Ba2PI in R-3m
functional: vdW-DF3-opt2
remark: doubtful
direction-averaged hole mass m_h (harmonic mean): 1.608 m0

Co4Ga3Ge in P4/mmm, (110) surface, 8.0 Å film
functional: LDA
DOS near E_F (about ±0.2 eV): 0.629 states/eV per atom
maximum atom-resolved spin moment: 0.010 μ_B